{"formula": "ZrMoGe", "sg": "I4/mmm", "xc": "r2SCAN", "mean atomic volume [A^3/atom]": 17.7}
{"formula": "PbNi2I3Cl3", "sg": "P3", "xc": "r2SCAN+rVV10", "mean atomic volume [A^3/atom]": 29.5}